First-principles data

Formula  Case  Functional  Remark  Result
gas-phase reaction Ti(N(CH3)2)4 + Si(OH)(NH2)3 → Ti(OSi(NH2)3)(N(CH3)2)3 + HN(CH3)2  second reactant: a molecular model of a silanol on nitride; surface modeled: silicon nitride  ωB97M-V//ωB97X-D3(BJ)  -  Eckart tunneling factor at the highest transition state (100 °C) 1; Eckart tunneling factor at the highest transition state (200 °C) 1; Eckart tunneling factor at the highest transition state (300 °C) 1; Eckart tunneling factor at the highest transition state (400 °C) 1
SiH2Cl2 on α-cristobalite SiO2(101) with 2.4 trimethylsiloxy and 2.4 OH groups per nm²  molecular adsorbate, areal density 0.61 nm⁻²  RPA+rSE@PBEsol//r2SCAN+rVV10  not checked against measurements; distant slab atoms move, so it may depend on the cell's size; one of several forms of this termination  adsorption energy (negative if bound) -0.46 eV